single Zr atom adsorbed at the B step edge (triangular microfacet) of Ru(0001); transition-state theory on r2SCAN+rVV10 with PBEsol's prefactor (remark: this method missed its lab check on barriers; the program warned about an electronic state; the slab's magnetism may be an artefact); rate per path of descending the step by a hop (25 °C): 7.6e-05 s⁻¹; rate per path of descending the step by a hop (100 °C): 0.16 s⁻¹; rate per path of descending the step by a hop (250 °C): 940 s⁻¹; rate per path of descending the step by a hop (400 °C): 120000 s⁻¹
isolated Cr adatom at a close-packed step edge of Ni(100); transition-state theory on RPBE (remark: the same calculation in r2SCAN+rVV10 missed its lab check on barriers); rate per path of descending the step by a hop (25 °C): 3.1 s⁻¹; rate per path of descending the step by a hop (100 °C): 840 s⁻¹; rate per path of descending the step by a hop (250 °C): 490000 s⁻¹; rate per path of descending the step by a hop (400 °C): 1.7e+07 s⁻¹
isolated Ti adatom at a close-packed step edge of V(110); transition-state theory on r2SCAN+rVV10 with PBEsol's prefactor (remark: this method missed its lab check on barriers); rate per path of descending the step by a hop (25 °C): 2.3e-15 s⁻¹; rate per path of descending the step by a hop (100 °C): 6.5e-10 s⁻¹; rate per path of descending the step by a hop (250 °C): 0.0011 s⁻¹; rate per path of descending the step by a hop (400 °C): 3.1 s⁻¹
a single Bi adatom at an A step (with a square microfacet) of Au(111); transition-state theory on r2SCAN+rVV10 (remark: this method missed its lab check on barriers); rate per path of descending the step by a hop (25 °C): 19000 s⁻¹; rate per path of descending the step by a hop (100 °C): 760000 s⁻¹; rate per path of descending the step by a hop (250 °C): 4.9e+07 s⁻¹; rate per path of descending the step by a hop (400 °C): 5e+08 s⁻¹
single Rh atom adsorbed at the B step edge (triangular microfacet) of Ag(111); transition-state theory on r2SCAN+rVV10 (remark: this method missed its lab check on barriers; the adatom is metastable, as it's lower once it enters or rearranges the surface); rate per path of descending the step by a hop (25 °C): 22 s⁻¹; rate per path of descending the step by a hop (100 °C): 3600 s⁻¹; rate per path of descending the step by a hop (250 °C): 1.2e+06 s⁻¹; rate per path of descending the step by a hop (400 °C): 2.9e+07 s⁻¹